{"formula": "regular Ge-O bond near the interface of GeO2 on Ge(001)", "case": "1.4 Å into the amorphous GeO2 from interface 1, total charge 0, reaction: Ge-O + HF → Ge-F + H-O", "xc": "r2SCAN+rVV10", "remark": "one path at one site in one model; may include a change elsewhere in the stack; the bonds that change differ from those named; the reactants have a lower arrangement; not checked against measurements", "initial-state energy on the reaction path, measured from the bare neutral site and isolated HF [eV]": -0.42}